Computed values

formula; symmetry; case; functional; remark; result; lab value
Pd3Pt3Cu4; P2/m; 1:1 superlattice; EAM (force field); -; "modulus of rigidity (Hill average) 49.80 GPa; E_VRH 136.3 GPa; ν_VRH 0.368; longitudinal sound speed in the polycrystalline material 4.130 km/s; speed of sound (shear waves, polycrystal) 1.885 km/s; θD^el 264.2 K"; -
Sc2SeSF2; Pmm2; 3:3 superlattice; PET-MAD-S 1.6 (machine-learned potential); -; "modulus of rigidity (Hill average) 52.57 GPa; E_VRH 135.9 GPa; ν_VRH 0.293; longitudinal sound speed in the polycrystalline material 6.275 km/s; speed of sound (shear waves, polycrystal) 3.396 km/s; θD^el 462.6 K"; -
HgGeS; Pmmn; -; PET-OMAD-S+D3(BJ) (machine-learned potential); -; "modulus of rigidity (Hill average) 16.14 GPa; E_VRH 42.55 GPa; ν_VRH 0.319; longitudinal sound speed in the polycrystalline material 2.715 km/s; speed of sound (shear waves, polycrystal) 1.401 km/s; θD^el 170.5 K"; -
ordered CaCd0.5Zn0.5S2; Pmm2; -; PET-MAD-S 1.6+D3(BJ) (machine-learned potential); -; "modulus of rigidity (Hill average) 9.61 GPa; E_VRH 27.21 GPa; maximum zone-centre phonon frequency ω_max of the modelled cell 323.0 cm^-1; ν_VRH 0.416; longitudinal sound speed in the polycrystalline material 4.650 km/s; speed of sound (shear waves, polycrystal) 1.766 km/s"; -
Sr2CuBi; Fm-3m; -; PET-MAD-S 1.6+D3(BJ) (machine-learned potential); -; "modulus of rigidity (Hill average) 15.19 GPa; E_VRH 39.27 GPa; second-order elastic constant C11 61.35 GPa; second-order elastic constant C12 16.64 GPa; second-order elastic constant C44 11.68 GPa; maximum zone-centre phonon frequency ω_max of the modelled cell 115.9 cm^-1"; -
TaTiCo2Pt2Al2; P2/m; 2:2 superlattice; EAM (force field); -; "modulus of rigidity (Hill average) 50.61 GPa; E_VRH 138.1 GPa; ν_VRH 0.364; longitudinal sound speed in the polycrystalline material 4.613 km/s; speed of sound (shear waves, polycrystal) 2.132 km/s; θD^el 291.6 K"; -
AlB2-type hafnium diboride; P6/mmm; -; PET-OMat-S (machine-learned potential); -; "modulus of rigidity (Hill average) 237.2 GPa; E_VRH 534.6 GPa; second-order elastic constant C11 573.0 GPa; second-order elastic constant C12 30.88 GPa; second-order elastic constant C13 128.3 GPa; second-order elastic constant C33 430.9 GPa"; shear modulus 236 GPa (hexagonal, average shear modulus), Young's modulus 480 GPa (hexagonal)
Sc3AsS2; Immm; -; PET-OMat-S (machine-learned potential); -; "modulus of rigidity (Hill average) 53.16 GPa; E_VRH 134.0 GPa; ν_VRH 0.260; longitudinal sound speed in the polycrystalline material 6.373 km/s; speed of sound (shear waves, polycrystal) 3.628 km/s; θD^el 451.8 K"; -
Sr2CdSi; Amm2; -; PET-OMAD-S (machine-learned potential); -; "modulus of rigidity (Hill average) 19.51 GPa; E_VRH 48.71 GPa; maximum zone-centre phonon frequency ω_max of the modelled cell 231.3 cm^-1; ν_VRH 0.248; longitudinal sound speed in the polycrystalline material 3.679 km/s; speed of sound (shear waves, polycrystal) 2.129 km/s"; -
TaPd5; C2/m; -; PET-OMAD-S (machine-learned potential); -; "modulus of rigidity (Hill average) 84.13 GPa; E_VRH 222.4 GPa; maximum zone-centre phonon frequency ω_max of the modelled cell 216.4 cm^-1; ν_VRH 0.322; longitudinal sound speed in the polycrystalline material 4.899 km/s; speed of sound (shear waves, polycrystal) 2.512 km/s"; -
CeAgOS; P4/nmm; -; MACE-MPA-0 (machine-learned potential); -; "modulus of rigidity (Hill average) 41.04 GPa; E_VRH 104.8 GPa; second-order elastic constant C11 142.4 GPa; second-order elastic constant C12 52.60 GPa; second-order elastic constant C13 55.54 GPa; second-order elastic constant C33 99.40 GPa"; -
Ni2MnFe; Pmmm; 3 + 3 superlattice; PET-OMat-S (machine-learned potential); doubtful: it relaxed to a cell whose proportions differ from the given one's by over 8%; "modulus of rigidity (Hill average) 62.54 GPa; E_VRH 161.4 GPa; ν_VRH 0.290; longitudinal sound speed in the polycrystalline material 5.113 km/s; speed of sound (shear waves, polycrystal) 2.778 km/s; θD^el 406.6 K"; -
NiAuAg2; R3m; -; MACE-MPA-0 (machine-learned potential); -; "modulus of rigidity (Hill average) 31.53 GPa; E_VRH 85.94 GPa; second-order elastic constant C11 162.1 GPa; second-order elastic constant C12 88.35 GPa; second-order elastic constant C13 69.77 GPa; second-order elastic constant C33 161.9 GPa"; -
CoFe3PdNi; Pm; -; PET-OMat-S (machine-learned potential); -; "modulus of rigidity (Hill average) 62.30 GPa; E_VRH 163.0 GPa; maximum zone-centre phonon frequency ω_max of the modelled cell 279.2 cm^-1; ν_VRH 0.308; longitudinal sound speed in the polycrystalline material 5.027 km/s; speed of sound (shear waves, polycrystal) 2.645 km/s"; -
GdYIn2Al4; P4/mmm; 1:1 superlattice; PET-OMat-S (machine-learned potential); -; "modulus of rigidity (Hill average) 42.54 GPa; E_VRH 104.5 GPa; second-order elastic constant C11 112.2 GPa; second-order elastic constant C12 47.54 GPa; second-order elastic constant C13 33.45 GPa; second-order elastic constant C33 122.3 GPa"; -
ZrAuGa; P63/mmc; -; PET-OMAD-S (machine-learned potential); -; "modulus of rigidity (Hill average) 55.64 GPa; E_VRH 145.6 GPa; second-order elastic constant C11 244.3 GPa; second-order elastic constant C12 100.5 GPa; second-order elastic constant C13 96.26 GPa; second-order elastic constant C33 130.2 GPa"; -
TiRhCu2Ni2; Imm2; 1:1 superlattice; PET-OMat-S (machine-learned potential); -; "modulus of rigidity (Hill average) 78.97 GPa; E_VRH 207.3 GPa; maximum zone-centre phonon frequency ω_max of the modelled cell 411.3 cm^-1; ν_VRH 0.313; longitudinal sound speed in the polycrystalline material 5.737 km/s; speed of sound (shear waves, polycrystal) 2.994 km/s"; -
NaPoSe2; I41/amd; -; PET-MAD-S 1.6 (machine-learned potential); -; "modulus of rigidity (Hill average) 20.58 GPa; E_VRH 52.92 GPa; second-order elastic constant C11 104.3 GPa; second-order elastic constant C12 21.04 GPa; second-order elastic constant C13 12.35 GPa; second-order elastic constant C33 75.93 GPa"; -
VPdAu; Pmmn; 2:2 superlattice; SevenNet-l3i5 (machine-learned potential); -; "modulus of rigidity (Hill average) 46.93 GPa; E_VRH 129.7 GPa; ν_VRH 0.382; longitudinal sound speed in the polycrystalline material 4.394 km/s; speed of sound (shear waves, polycrystal) 1.924 km/s; θD^el 259.6 K"; -
Y3Ru2Zn; P4/mmm; -; PET-OMAD-S (machine-learned potential); -; "modulus of rigidity (Hill average) 39.88 GPa; E_VRH 104.0 GPa; second-order elastic constant C11 168.1 GPa; second-order elastic constant C12 54.11 GPa; second-order elastic constant C13 56.44 GPa; second-order elastic constant C33 131.8 GPa"; -
Sr2Y2CuAgSeSTe4; Cm; 2:2 superlattice; MACE-MPA-0 (machine-learned potential); -; "modulus of rigidity (Hill average) 23.24 GPa; E_VRH 58.28 GPa; ν_VRH 0.254; longitudinal sound speed in the polycrystalline material 3.533 km/s; speed of sound (shear waves, polycrystal) 2.029 km/s; θD^el 220.7 K"; -
ordered TiFeNiGa0.5Al0.5; P-4m2; -; SevenNet-0 (machine-learned potential); -; "modulus of rigidity (Hill average) 20.24 GPa; E_VRH 58.56 GPa; second-order elastic constant C11 210.3 GPa; second-order elastic constant C12 167.0 GPa; second-order elastic constant C13 169.8 GPa; second-order elastic constant C33 215.4 GPa"; -
ordered GdNiSn0.5Ge0.5; P-6m2; 1:1 superlattice; PET-OMat-S (machine-learned potential); -; "modulus of rigidity (Hill average) 30.81 GPa; E_VRH 81.46 GPa; maximum zone-centre phonon frequency ω_max of the modelled cell 230.7 cm^-1; ν_VRH 0.322; longitudinal sound speed in the polycrystalline material 3.707 km/s; speed of sound (shear waves, polycrystal) 1.900 km/s"; -
ordered Ba0.5Sr0.5Pb2; P2/m; 1:1 superlattice; PBEsol; -; "modulus of rigidity (Hill average) 16.25 GPa; E_VRH 42.03 GPa; ν_VRH 0.293; longitudinal sound speed in the polycrystalline material 2.587 km/s; speed of sound (shear waves, polycrystal) 1.399 km/s; θD^el 141.9 K"; -
ordered Mg0.5Zn0.5O; P3m1; 1:1 superlattice; rigid-ion Morse (force field); -; "modulus of rigidity (Hill average) 34.35 GPa; E_VRH 94.90 GPa; ν_VRH 0.382; longitudinal sound speed in the polycrystalline material 6.484 km/s; speed of sound (shear waves, polycrystal) 2.838 km/s; θD^el 418.5 K"; -
Cd3Zn3SeSTe4; P1; 2:2 superlattice; PET-MAD-S 1.6 (machine-learned potential); -; "modulus of rigidity (Hill average) 18.59 GPa; E_VRH 49.10 GPa; ν_VRH 0.320; longitudinal sound speed in the polycrystalline material 3.572 km/s; speed of sound (shear waves, polycrystal) 1.837 km/s; θD^el 199.3 K"; -
MoCo2Al3; P4/mmm; -; SevenNet-l3i5 (machine-learned potential); -; "modulus of rigidity (Hill average) 65.70 GPa; E_VRH 176.0 GPa; second-order elastic constant C11 234.3 GPa; second-order elastic constant C12 151.4 GPa; second-order elastic constant C13 164.6 GPa; second-order elastic constant C33 214.0 GPa"; -
ordered Sr0.5Ca0.5O; R-3m; 1:1 superlattice; MACE-MPA-0+D3(BJ) (machine-learned potential); -; "modulus of rigidity (Hill average) 68.60 GPa; E_VRH 168.2 GPa; ν_VRH 0.226; longitudinal sound speed in the polycrystalline material 6.700 km/s; speed of sound (shear waves, polycrystal) 3.988 km/s; θD^el 528.7 K"; -
ordered TiTa0.5Nb0.5Bi; P4mm; 1:1 superlattice; PBEsol; -; "modulus of rigidity (Hill average) 71.68 GPa; E_VRH 182.2 GPa; maximum zone-centre phonon frequency ω_max of the modelled cell 263.4 cm^-1; ν_VRH 0.271; longitudinal sound speed in the polycrystalline material 4.489 km/s; speed of sound (shear waves, polycrystal) 2.516 km/s"; -
Sr2Fe2As2N; C2/m; -; PET-OMat-S (machine-learned potential); -; "modulus of rigidity (Hill average) 35.55 GPa; E_VRH 88.99 GPa; ν_VRH 0.252; longitudinal sound speed in the polycrystalline material 4.341 km/s; speed of sound (shear waves, polycrystal) 2.501 km/s; θD^el 310.9 K"; -
LaZrCo2Si2; P-3m1; -; MACE-MPA-0 (machine-learned potential); -; "modulus of rigidity (Hill average) 59.30 GPa; E_VRH 152.0 GPa; second-order elastic constant C11 226.3 GPa; second-order elastic constant C12 95.83 GPa; second-order elastic constant C13 55.09 GPa; second-order elastic constant C33 192.7 GPa"; -
ordered PbSe0.5S0.5; P4/mmm; 3:3 superlattice; LDA; -; "modulus of rigidity (Hill average) 34.68 GPa; E_VRH 87.70 GPa; ν_VRH 0.265; longitudinal sound speed in the polycrystalline material 3.576 km/s; speed of sound (shear waves, polycrystal) 2.024 km/s; θD^el 226.9 K"; -